Calculated properties

According to r2SCAN+rVV10 on r2SCAN geometries, Ca interstitial in a-Si2N2O (cell average, taking the minimum-energy configuration from each cell) (remark: not checked against measurements; a learned potential made the glass; the guest binds to a flaw of the glass in some cells; a charge between them is left out, as it didn't stay on the guest) has an ε(0/+2) − Ev of 1.41 eV.